Calculated properties

## Ba₂ZnP₂ [#72]
r²SCAN+rVV10 results
density: 4.73 g/cm³
energy above competing phases: -46 meV/atom
cohesive energy: 3.76 eV/atom

## LiThCu₂P₂ [#164]
r2SCAN meta-GGA results
density: 7.34 g/cm³
cohesive energy: 4.51 eV/atom
states at Fermi level: 0.336 per eV per atom

## Y₃Co₄ [#63]
DFT (PBE) results
net moment: 0.00 μB/atom

## Ca₂CuZn₂P₃ [#194]
HSEsol results
energy of formation: -0.88 eV/atom

## K₆O(O₂)₂ [#12]
DFT (PBE) results
volume: 20.8 Å³/atom

## SrAlGeH [#156]
r2SCAN meta-GGA results
density: 4.02 g/cm³
energy above competing phases: -60 meV/atom
cohesive energy: 3.51 eV/atom

## NaVWO6 [Cm]
DFT (PBEsol) results
density: 5.05 g/cm³

## LaHfNbO6 [P312]
DFT (PBE) results
net moment: 0.00 μB/atom

## Na₃Li₃B₂N₄ [#81], ISPIN = 1
r2SCAN meta-GGA results
density: 2.02 g/cm³
cohesive energy: 4.05 eV/atom

## diamminenickel(II) iodide [#5]
r²SCAN+rVV10 results
energy of formation: -0.41 eV/atom
observed: Ni(NH3)2I2 (phase not stated): formation enthalpy -0.33 eV/atom (single crystal)

## KLiZnCl₄ [#82]
r²SCANh results
theoretical band gap: 6.40 eV

## WIrAl2 [P4/nmm]
r2SCAN meta-GGA results
net moment: 0.00 μB/atom

## La₂MnO₂Se₂ [#72]
r2SCAN meta-GGA results
density: 5.77 g/cm³
energy above competing phases: -23 meV/atom
cohesive energy: 5.84 eV/atom

## NaCuV₂O₆ [#71]
r2SCAN meta-GGA results
net moment: 0.00 μB/atom

## Hf₅Sn₂Te₂S₁₀ [#12]
r²SCAN+rVV10 results
net moment: 0.00 μB/atom

## Pd3Pt3Sn2Si [P-62m], no spin
r2SCAN meta-GGA results
shear modulus: 50 GPa
Young's modulus: 136 GPa